Calculated properties

According to GGA-PBE, monoclinic Ni3RuGe4 (#6) (remark: doubtful: it includes the strain energy of another functional's geometry) has a formation energy of -0.23 eV atom⁻¹.
According to PBE+U, trigonal Zn7MnO8 (#156) has a formation energy of -1.80 eV atom⁻¹.
According to GGA-PBE, monoclinic InY2N3 (#12) has a formation energy of -1.05 eV atom⁻¹.
At the GGA-PBEsol level, orthorhombic Pb2Ga2ZrLa (#38) (remark: doubtful: it includes the strain energy of another functional's geometry) shows a formation energy of -0.35 eV atom⁻¹.